First-principles data

formula, system, theory, Δd12 [%]
"C40 VSi2(0001) with a flat, clean surface", primitive surface cell, r²SCAN, 0.5